Calculated properties

Li2BaSiSe4 (space group I-42m) by HSEsol -> calculated band gap E_g 2.8 eV; vs experiment: band gap 2.47 eV (tetragonal)
Cs2AgCuTe2 (space group P-6m2) by AM05 -> V/N 35 Å^3/atom
Sc5Sn4 (space group C2/m) by r2SCAN meta-GGA -> formation energy per atom -0.6 eV per atom
CuPd4In (space group Cmmm) by PET-OMat-S (machine-learned potential) -> formation energy per atom -0.3 eV per atom